Computed values

| compound | symmetry | case | theory | remark | result |
|---|---|---|---|---|---|
| BaRuZnP | P4/nmm | (100) surface, 5.9 Å film | optB88-vdW | - | density of states N(E) averaged over approximately EF ± 0.2 eV 0.658 states/eV per atom |
| Au3SnSb2 | I4/mmm | - | GGA-PBEsol | - | density of states N(E) averaged over approximately EF ± 0.2 eV 0.423 states/eV per atom |
| (100) Ti2Ga5 surface | #127 | 9.0 Å film | v2-sregTM | - | density of states N(E) averaged over approximately EF ± 0.2 eV 0.825 states/eV per atom |
| (100) MoRh2Co surface | #139 | 5.6 Å film | HSE | - | density of states N(E) averaged over approximately EF ± 0.2 eV 0.589 states/eV per atom; degree of spin polarisation around EF -5.01 %; largest single-site spin moment (m_max) 2.368 Bohr magnetons |
| (100) La2Ni2Ga surface | #127 | 3.6 Å film | mBEEF | doubtful | density of states N(E) averaged over approximately EF ± 0.2 eV 0.707 states/eV per atom |
| (101) CsRu2As2 surface | #139 | 7.7 Å film | GGA-PBEsol | - | density of states N(E) averaged over approximately EF ± 0.2 eV 0.762 states/eV per atom |
| Nb2CuC | P63/mmc | (11-20) surface, 6.2 Å film | N12 | - | density of states N(E) averaged over approximately EF ± 0.2 eV 0.774 states/eV per atom |
| Ru4NiAl5 | P4/mmm | (110) surface, 8.4 Å film | GGA-PBEsol | - | density of states N(E) averaged over approximately EF ± 0.2 eV 0.771 states/eV per atom |